DFT results

[rev-vdW-DF2] W lattice-matched in-plane to an Re(0001) substrate (remark: the same calculation in r2SCAN+rVV10 missed its lab check on wetting; a layer relaxed to another structure in this method): energy per atom to bury the first monolayer beneath the top substrate layer = 0.20 eV
[RPBE] pseudomorphic Hf on W(100) (remark: the same calculation in r2SCAN+rVV10 missed its lab check on wetting; the program warned about an electronic state): energy per atom to bury the first monolayer beneath the top substrate layer = 1.87 eV
[r2SCAN+rVV10] pseudomorphic V on Pt(100) (remark: this method missed its lab check on wetting; the program warned about an electronic state): energy per atom to bury the first monolayer beneath the top substrate layer = -1.45 eV